| formula | symmetry | case | functional | remark | result |
|---|---|---|---|---|---|
| CaWO4 | I41/a | Ca 2p core level, reference: calcium, in space group 225 | r2SCAN | - | electron binding energy with the valence band edge Ev taken as zero 344.12 eV; core-level ΔEb -2.08 eV; core-level shift in the initial-state approximation -4.94 eV; screening contribution to ΔEB 2.86 eV |
| monoclinic TaS5 | P21/m | - | HSE06 + SOC | - | undoped Seebeck coefficient α at 300 K (scattering rate ∝ DOS) -12 μV/K; undoped Seebeck coefficient α at 600 K (scattering rate ∝ DOS) -11 μV/K; undoped Seebeck coefficient α at 900 K (scattering rate ∝ DOS) -4 μV/K |
| Tl2Ti(IO3)6 | R-3 | - | r2SCAN | - | vibrational Helmholtz free energy at 50 K 59 meV/atom; vibrational Helmholtz free energy at 100 K 55 meV/atom; vibrational Helmholtz free energy at 200 K 40 meV/atom; vibrational Helmholtz free energy at 298 K 16 meV/atom; vibrational Helmholtz free energy at 600 K -93 meV/atom; vibrational Helmholtz free energy at 1000 K -293 meV/atom |
| trigonal HfZr2C3 | P-3m1 | - | r2SCAN | - | TCR at 300 K 0.51 % per K; ρ(77 K) 0.93 μΩ cm; 8 nm wire resistivity at 300 K along the best of three axes 55 μΩ cm; current-weighted electron mean free path at 300 K 22 nm; Drude momentum relaxation time at 300 K 27 fs; electronic contribution to the thermal conductivity at 300 K (Wiedemann–Franz law) 45 W/mK |
| orthorhombic Pt3Ge2 | Pnma | - | r2SCAN | - | average frequency weighted by the Pt partial VDOS 100 cm⁻¹; average frequency weighted by the Ge partial VDOS 169 cm⁻¹ |
| K4CdAs2 | R-3m | - | r2SCAN+rVV10 | - | rms displacement of K along c at 298 K 0.207 Å; rms thermal displacement of K atoms normal to the c axis at 298 K 0.167 Å; rms displacement of Cd along c at 298 K 0.135 Å; rms thermal displacement of Cd atoms normal to the c axis at 298 K 0.160 Å; rms displacement of As along c at 298 K 0.135 Å; rms thermal displacement of As atoms normal to the c axis at 298 K 0.157 Å |
| orthorhombic Ca3Al2As4 | Pnnm | T/K = 300 | r2SCAN | - | v_median of heat carriers along the axis of smallest κ 1.5 km s⁻¹; median relaxation time τ of the heat carriers in the most thermally resistive direction 11 ps |
| TiSnS3 | Pnma | - | r2SCAN + SOC | The undoped crystal's own electrons and holes change the coefficient by 10 μV/K or more up to 10¹⁹ per cm³ at 600 K and up to 10²⁰ at 900 K, and the second set's often at heavier doping and lower temperature too. Those values hang on the gap, and on giving electrons and holes the same relaxation time. r2SCAN usually makes a gap too narrow. HSE06 gives these bands a gap of 0.82 eV | σaa/τ at zero doping and T = 300 K 0.0023 ×10¹⁸ per Ω m s; σaa/τ at zero doping and T = 600 K 0.21 ×10¹⁸ per Ω m s; σaa/τ at zero doping and T = 900 K 1.0 ×10¹⁸ per Ω m s; σbb/τ at zero doping and T = 300 K 0.0031 ×10¹⁸ per Ω m s; σbb/τ at zero doping and T = 600 K 0.35 ×10¹⁸ per Ω m s; σbb/τ at zero doping and T = 900 K 2.1 ×10¹⁸ per Ω m s |
| LiEuTiO4 | Pbcm | - | r2SCAN | has imaginary modes | largest imaginary phonon frequency -101 cm⁻¹ |
| tetragonal V2Co2GaSb | I-42d | T/K = 600 | r2SCAN | - | a-axis κph within one 100 nm crystallite 5.5 W/mK; intragranular κ_lat along the b axis (grain size 100 nm) 5.5 W/mK; intragrain lattice thermal conductivity along c for a grain size of 100 nm 4.5 W/mK |
| rhombohedral CdGaSbS | R3m | T/K = 600 | r2SCAN+rVV10 | - | phonon thermal conductivity along the a axis 5.3 W/mK; lattice thermal conductivity κl in the b direction 5.3 W/mK; lattice thermal conductivity along the c axis 4.6 W/mK |
| rhombohedral CoIn2SnO6 | R3 | T/K = 300 | r2SCAN+U | - | percentage ratio of third-order to harmonic forces under classical thermal sampling 15; four-phonon share of heat-carrying phonon scattering in per cent 4; tunnelling contribution as a percentage of thermal conductivity 3 |
| orthorhombic Ti2VO4 | Fdd2 | T/K = 300 | r2SCAN+U | - | phonon thermal conductivity along the a axis 9.7 W/mK; lattice thermal conductivity κl in the b direction 8.4 W/mK; lattice thermal conductivity along the c axis 13 W/mK |
| tetragonal AgAlSnSe4 | I-4 | free carriers (electrons) | HSE06 + SOC | - | Seebeck coefficient at 600 K and a carrier concentration of 1e+18 cm⁻³ -391 μV/K; Seebeck coefficient at 600 K and a carrier concentration of 1e+19 cm⁻³ -204 μV/K; Seebeck coefficient at 600 K and a carrier concentration of 1e+20 cm⁻³ -82 μV/K |
| hexagonal barium monoaluminate | P63 | - | r2SCAN | - | spontaneous polarisation 0.0 μC/cm2; ferroelectric switching barrier (upper bound) 0.5 meV/atom; potential-well depth of the polar phase (upper limit) 0.5 meV/atom; total-energy difference E(nonpolar reference) − E(polar) 0.5 meV/atom |
| MgV5O10 | P1 | - | r2SCAN+U | - | E_above_hull 68 meV/atom; crystal density 4.17 g/cm³ |